Calculated properties

Crystal, Symmetry, System, Functional, Remark, Result
calcium magnesium platinum germanide (CaMgPtGe2), "I-4m2, tetragonal", -, WC, -, DOS within ~0.2 eV of EF 0.301 states/eV per atom
intermetallic SrNi2Zn3, "P6/mmm, hexagonal", -, HISS, -, DOS within ~0.2 eV of EF 0.356 states/eV per atom
intermetallic BaMgZnGa2, "I-4m2, tetragonal", "+2% uniaxial strain along [110], other dimensions held", r²SCAN+D3(BJ), -, DOS within ~0.2 eV of EF 0.416 states/eV per atom; strain energy 2.524 meV per atom; longitudinal stress in uniaxial tension (+) or compression (−) 1.685 GPa
intermetallic NbNi2, "Fd-3m, cubic", -, WC, -, DOS within ~0.2 eV of EF 1.712 states/eV per atom
ordered In0.75Al0.25Bi, "R3m, rhombohedral", on the lattice of In3AlSb4, PBEsol, -, DOS within ~0.2 eV of EF 0.051 states/eV per atom
strontium nickel copper phosphide (Sr2NiCuP2), "P-6m2, hexagonal", -, HISS, -, DOS within ~0.2 eV of EF 0.176 states/eV per atom; shear modulus (VRH average) 43.48 GPa; Hill-averaged Young's modulus 110.1 GPa; stiffness matrix element C11 149.8 GPa; stiffness matrix element C12 71.59 GPa; stiffness matrix element C13 36.44 GPa
L12 AgPt3, -, -1% uniaxial strain along [110], MN12-L, doubtful, DOS within ~0.2 eV of EF 0.858 states/eV per atom
NbS2Se2W, "P-6m2, hexagonal", -, MS-PBEl, -, DOS within ~0.2 eV of EF 0.434 states/eV per atom